HF adsorbed on α-quartz SiO2(0001) with 9.7 geminal silanols per nm², coverage 0.70 per nm², intact by rev-vdW-DF2//r²SCAN+rVV10 (remark: the same calculation in r2SCAN+rVV10 missed its lab check) → ΔE_ads (negative means binding) -0.55 eV